Simulation summary

| formula | space group | case | theory | result |
|---|---|---|---|---|
| Ag5S3 | No. 14 | - | r²SCAN+rVV10 | E_f -0.1 eV atom⁻¹ |
| In2P2TeZn | No. 44 | - | r²SCAN+rVV10 | shear elastic modulus 30 GPa; Young modulus 78 GPa |
| NiSn2Te3 | No. 8 | - | r²SCAN+rVV10 | E_f -0.2 eV atom⁻¹ |
| BInS3 | No. 9 | - | r²SCAN+rVV10 | volume 19 Å^3/atom |
| MnO6Y3 | No. 73 | - | r²SCAN+U | volume 14 Å^3/atom |
| O5Sc2Tc | No. 2 | - | r2SCAN | magnetization M 0.0 Bohr magnetons per atom |
| Ba2Ir2La2MgO12 | No. 148 | - | r2SCAN | volume 13 Å^3/atom |
| MnNi2Te2 | No. 164 | - | r2SCAN | shear elastic modulus 26 GPa; Young modulus 70 GPa |
| Ge2Si | No. 74 | - | r2SCAN | E_f 0.0 eV atom⁻¹ |
| Mo3N4 | No. 12 | - | r2SCAN | volume 10 Å^3/atom |
| MgVO2 | I41/amd | (100) surface | r2SCAN | ionisation energy 1.7 eV |
| Mn2Te5Y2 | No. 194 | - | r²SCAN+rVV10 | mass density 5.23 g cm⁻³; energy above the lowest-energy combination of other phases 53 meV atom⁻¹; cohesion energy 4.26 eV atom⁻¹ |